DFT results

Q: What does r²SCAN+rVV10 give for a two-dimensional structure of Co₂TeO₃Cl₂ (space group P2₁/m, No. 11) (1 ML)?
A: The highest spin moment of any atom is 2.593 Bohr magnetons.

Task: estimate the PBEsol result for Mg₈Al₄Ta₄SeN₁₅ (space group P1, No. 1) (remark: doubtful: the moment doesn't fit the electron count, so bands are partly filled on this k-mesh).
Answer: highest spin moment of any atom 0.163 Bohr magnetons

Task: estimate the PBEsol result for Sr₂MnO₃Cl(100) surface (space group P4/nmm, No. 129) (7.7 Å slab).
Answer: highest spin moment of any atom 3.227 Bohr magnetons

Q: What does PBEsol give for a chromium atom occupying a copper lattice site in infinite-layer SrCuO₂ (1/8 substitution) (remark: doubtful: differences from other cells or methods may come from unequal k-meshes, smearings or other settings)?
A: The highest spin moment of any atom is 2.112 Bohr magnetons.

Q: What does PBEsol give for SrCuCo₂F₈(010) surface (space group Cmmm, No. 65) (10.8 Å slab) (remark: doubtful: the cell isn't fully relaxed)?
A: The highest spin moment of any atom is 2.762 Bohr magnetons.

Task: estimate the HSE06 result for the (010) surface of Ag2Cr2SiS6 (space group C2/m) (15.4 Å film) (remark: not the ground state).
Answer: highest spin moment of any atom 3.117 Bohr magnetons

Task: estimate the r²SCAN+rVV10 result for Rb₂NiBr₅(100) surface (space group I4mm, No. 107) (7.4 Å slab).
Answer: highest spin moment of any atom 0.902 Bohr magnetons

Q: What does HISS give for neutral argon in an interstitial position in Zr₆MnS₂ (space group P31m, No. 157) (27-site supercell)?
A: The highest spin moment of any atom is 3.437 Bohr magnetons.

Task: estimate the r2SCAN result for a neutral aluminum vacancy (site 2 of 4) in Ga₂Al₄AsSb₅ (space group P3m1, No. 156) (36-site supercell).
Answer: highest spin moment of any atom 0.118 Bohr magnetons

Q: What does r²SCAN+rVV10 give for a sheet of MnS2 (space group P63mc) (2 layers)?
A: The highest spin moment of any atom is 3.159 Bohr magnetons.

Task: estimate the LDA+U result for Ni2GeO4 (space group Fd-3m).
Answer: highest spin moment of any atom 1.751 Bohr magnetons
As measured, it has an ordered moment of 2.2 μB (spinel, for Ni, neutron diffraction).

Task: estimate the r2SCAN result for TiV₃O₈ (space group Pm, No. 6).
Answer: highest spin moment of any atom 0.839 Bohr magnetons

Task: estimate the r²SCAN+D3(BJ)-ATM result for CaIrO₄(010) surface (space group P2₁/c, No. 14) (7.7 Å slab).
Answer: highest spin moment of any atom 0.686 Bohr magnetons

Q: What does r2SCAN give for RbKMnF₆(110) surface (space group F4̄3m, No. 216) (8.8 Å slab)?
A: The highest spin moment of any atom is 2.569 Bohr magnetons.

Q: What does HSE12s give for RuMn₃S₆ (space group R3̄, No. 148) (remark: not the ground state)?
A: The highest spin moment of any atom is 4.325 Bohr magnetons.

Task: estimate the r2SCAN result for MgNiO₂ (space group Pmmm, No. 47).
Answer: highest spin moment of any atom 1.578 Bohr magnetons